HfRh4In3 (P4/mmm) | r2SCAN+rVV10 | crystallographic density D$_{x}$: 11.85 g/cm^3 | E$_{hull}$ (compound itself excluded from the hull): 3 meV atom⁻¹ | cohesive energy E$_{c}$: 5.45 eV per atom | DOS(E$_{F}$): 0.41 per eV per atom
ZnTiN2 (Pna21), (100) surface | HSE06, as a correction to r2SCAN | E$_{vac}$ − E$_{VBM}$ (HSE06): 5.25 eV | HSE06 electron affinity: 1.71 eV
Sb$_{2}$SiSe$_{4}$ (R$\bar{3}$m, no. 166), (0001) surface | r2SCAN+rVV10 | ionization potential: 5.13 eV
Nb$_{3}$Pd (Pm$\bar{3}$n, no. 223), (321) surface | r²SCAN | vacuum work function: 3.91 eV
Sc$_{2}$Ir$_{3}$Al (P$\bar{3}$m1, no. 164), (10$\bar{1}$2) surface | r²SCAN | surface energy γ: 2.10 J m⁻²
AgCuHgSiS4 (Pc) | r²SCAN | ΔH$_{f}$: -0.46 eV per atom
SbO(PO4) (C2/c) | r²SCAN | ΔH$_{f}$: -1.93 eV per atom
InIrO4 (P2/c), (11-1) surface | r2SCAN+rVV10 | vacuum work function: 5.77 eV
Ni$_{4}$Pt$_{5}$ (C2/m, no. 12) | r2SCAN+rVV10 | maximum on-site magnetic moment: 0.97 Bohr magnetons | saturation magnetization: 0.54 T | abs(P(E$_{F}$)): 69 % | E(lowest non-FM order) − E(FM): 55 meV per magnetic atom
ZrTi$_{2}$Ge (P4$_{2}$/n, no. 86) | r2SCAN+rVV10 | G-modulus: 63 GPa | E-modulus: 160 GPa
Ca$_{7}$SnTa$_{12}$O$_{38}$ (R3, no. 146) | r2SCANh | ΔH$_{f}$: -3.11 eV per atom
Sc$_{6}$Zr$_{2}$N (C2/c, no. 15), (24$\bar{1}$) surface | r²SCAN | vacuum work function: 3.52 eV
Ba$_{23}$Sr$_{8}$AgO$_{32}$ (P4/mmm, no. 123) | r2SCAN0 | calculated band gap: 1.77 eV
SrNi4O8 (R-3m), transition: Néel | r2SCAN+U fit to orders | mean-field Néel temperature T_N from energy mapping: 7.0 K | Weiss temperature θ from a fit to spin-configuration energies: -13 K | magnon band width W$_{mag}$ (fit to spin configurations): 3 meV
Sc16In15GaS48 (P1) | HSE06+D3 | calculated band gap including spin-orbit coupling: 2.60 eV | crystallographic density D$_{x}$: 3.78 g/cm^3 | E$_{hull}$ (compound itself excluded from the hull): 49 meV atom⁻¹
NaScS$_{2}$ (R$\bar{3}$m, no. 166), neutral S vacancy (VS), S-rich | r²SCAN | formation energy E$_{f}$: 4.79 eV
Ag$_{4}$BeGe$_{2}$S$_{7}$ (Cc, no. 9) | HSE06 | calculated E$_{g}$^dir: 2.12 eV | calculated band gap including spin-orbit coupling: 2.02 eV | crystallographic density D$_{x}$: 4.56 g/cm^3 | E$_{hull}$ (compound itself excluded from the hull): 22 meV atom⁻¹
MgTa2N3 (Immm) | r²SCAN | crystallographic density D$_{x}$: 11.55 g/cm^3 | E$_{hull}$ (compound itself excluded from the hull): 167 meV atom⁻¹ | cohesive energy E$_{c}$: 6.57 eV per atom | DOS(E$_{F}$): 0.28 per eV per atom
Zr3NbC4 (R-3m) | r²SCAN | elongation ratio of the Wulff shape: 1 | flatness of the equilibrium crystal shape: 1 | area-weighted mean surface energy from the Wulff construction: 1.583 J m⁻² | energy of formation of a 5 nm nanocrystal: -0.737 eV per atom | sphericity of the Wulff shape: 0.81
BiGa2S4 (P4/nnc), (201) surface | r²SCAN | surface energy γ: 0.34 J m⁻²
AgCd$_{2}$GaTe$_{2}$S$_{2}$ (Fmm2, no. 42) | HSE06 | calculated band gap: 1.50 eV
CsAgSe$_{4}$ (P2$_{1}$2$_{1}$2$_{1}$, no. 19), (011) surface | r2SCAN+rVV10 | surface energy γ: 0.26 J m⁻²
Sn3As2Te2S4 (R-3m), scheme: MBD-FI, parts: layers | HSE06 without dispersion (on r2SCAN+rVV10's structures) | HSE06 interlayer binding energy without van der Waals correction: -0.9 meV/Å²
strontium chromate (SrCrO$_{4}$) (P2$_{1}$/c, no. 14) | r²SCAN | magnetization M: 0.00 μB/atom